DFT results

amorphous In-Zn-O with In:Zn = 1:5, Zn atom (neighbours O at 1.81, 1.90 and 1.94 Å; nearest metal Zn at 2.70 Å; 2.26 Å from the defect) at interstitial H (charge +1; as a hydroxyl; nearest metals Zn at 2.3 Å, Zn at 2.4 Å, Zn at 2.6 Å, Zn at 2.7 Å and Zn at 2.8 Å) by DFT-r2SCAN (remark: not checked against measurements; a learned potential made the glass; includes a lasting rearrangement of the glass; without the cell's charged background, about 0.2 eV higher per unit of positive charge; with the core hole its sign may differ) → initial-state Zn 1s binding-energy shift (relative to its element's mean in the defect-free film) 0.62 eV, initial-state Zn 1s binding-energy shift (relative to the same atom without the defect) 0.81 eV